At the LDA level, Ta₄WTi (space group P4/mmm) shows a calculated band gap of 0.00 eV.

At the HSE06 level, La2AuGe (space group Fm-3m) shows a bulk modulus of 65 GPa.

At the PBEsol level, Sc₂Zr₂Au (space group I4/mmm) shows a resistivity from phonons at 300 K (in the basal plane) of 55.08 μΩ cm, a resistivity from phonons at 300 K (along c) of 64.00 μΩ cm, an electron-phonon coupling constant λ of 0.855 and an electrons' mean free path at 300 K of 2.303 nm.

At the r²SCAN level, HfTiNi₂Ge₄ (space group P4mm) (under 10 GPa) shows a volume of 14.2 Å³ per atom.